Computed values

Task: estimate the transition-state theory on rev-vdW-DF2//r2SCAN+rVV10 (no better than guessing on published processes) result for the initial uptake of (ethylcyclopentadienyl)(pyrrolyl)ruthenium with no inhibitor on bare Ru(0001) surface relative to the AlN(0001) surface with NH2 on three quarters of its outermost Al atoms and NH3 on the remainder (p_precursor = 10 Pa) (remark: this method missed its lab check on sticking probabilities; first steps on ideal surfaces, not a film's selectivity; this approach missed its lab check on selectivity; uptake on AlN may be too high; uptake on Ru(0001) may be too high).
Answer: log10[uptake rate on Ru(0001) / uptake rate on AlN] at 150 °C 22.5, log10[uptake rate on Ru(0001) / uptake rate on AlN] at 250 °C 19.0 and log10[uptake rate on Ru(0001) / uptake rate on AlN] at 350 °C 16.6